According to r2SCAN+SOC, intermetallic Ni₆Cu₅Al in No. 71 has a density of electronic states g(E) within roughly 0.4 eV on either side of the Fermi level of 1.010 states/eV per atom.
At the r2SCAN+SOC level, a Br_S center in Sc₄NS in No. 12 (1 in every 6 substituted) shows a density of electronic states g(E) within roughly 0.4 eV on either side of the Fermi level of 0.646 states/eV per atom.
According to BEEF-vdW, Mn₃Pd₁₂Sb (manganese palladium antimonide) in No. 123 has a density of electronic states g(E) within roughly 0.4 eV on either side of the Fermi level of 0.747 states/eV per atom, a degree of spin polarisation around E_F of 3.53 % and a maximum local spin moment of 3.942 Bohr magnetons.
According to r2SCAN+D3(BJ), S substituting for O (next to 2 Al and 1 Pt) in PtAlO4 in I41md (1 in 16) has a density of electronic states g(E) within roughly 0.4 eV on either side of the Fermi level of 0.414 states/eV per atom.
According to GGA-PBEsol, a Cu_Ag⁰ center (site 2 of 4) in intermetallic Ag₇Cu₂ in No. 12 (36-atom supercell) has a density of electronic states g(E) within roughly 0.4 eV on either side of the Fermi level of 0.293 states/eV per atom.
At the HSE level, a V_Mg⁰ center (site 3 of 3) in intermetallic Mg₅HfAu₆ in No. 2 (24-atom supercell) shows a density of electronic states g(E) within roughly 0.4 eV on either side of the Fermi level of 0.329 states/eV per atom.
At the mBEEF level, Hf₄N₅ (hafnium nitride) in No. 87 shows a density of electronic states g(E) within roughly 0.4 eV on either side of the Fermi level of 0.181 states/eV per atom.
At the HSE level, a Mg_Zn center (next to 2 Cu and 10 Zn) in intermetallic CuZn₈ in No. 139 (1 in every 24 substituted) shows a density of electronic states g(E) within roughly 0.4 eV on either side of the Fermi level of 0.277 states/eV per atom.
At the HISS level, La₃Sc₂Ge₃ (lanthanum scandium germanide) in No. 193 shows a density of electronic states g(E) within roughly 0.4 eV on either side of the Fermi level of 0.754 states/eV per atom.
According to r²SCAN, intermetallic Ag₉In₂Ga in No. 123 has a density of electronic states g(E) within roughly 0.4 eV on either side of the Fermi level of 0.312 states/eV per atom.
According to GGA-PBEsol, a Li_Ti center in CsCl-type TiCo (1 in every 16 substituted) has a density of electronic states g(E) within roughly 0.4 eV on either side of the Fermi level of 1.026 states/eV per atom, a degree of spin polarisation around E_F of 13.06 %, a cell spin magnetic moment of 9.746 Bohr magnetons and a maximum local spin moment of 0.778 Bohr magnetons.
According to rVV10, a bromine atom occupying an arsenic lattice site (6-fold site) in monoclinic WAs2 (tungsten diarsenide) in C2/m, No. 12 (dopant: Br, 12.5%) has a density of electronic states g(E) within roughly 0.4 eV on either side of the Fermi level of 0.473 states/eV per atom.
At the r2SCAN+SOC level, a Sn_Si center (5-fold site) in SrPdSi₃ (strontium palladium silicide) in No. 107 (1 in every 27 substituted) shows a density of electronic states g(E) within roughly 0.4 eV on either side of the Fermi level of 0.316 states/eV per atom.
At the HSEsol level, a neutral C interstitial in Si3C2Ge in P-4m2 (48-atom cell) shows a density of electronic states g(E) within roughly 0.4 eV on either side of the Fermi level of 0.134 states/eV per atom.
At the N12 level, Zr₃IrRhAuZn₃ in No. 143 shows a density of electronic states g(E) within roughly 0.4 eV on either side of the Fermi level of 0.633 states/eV per atom.
At the HSE level, intermetallic Ti₆PtIn in No. 200 shows a density of electronic states g(E) within roughly 0.4 eV on either side of the Fermi level of 0.640 states/eV per atom.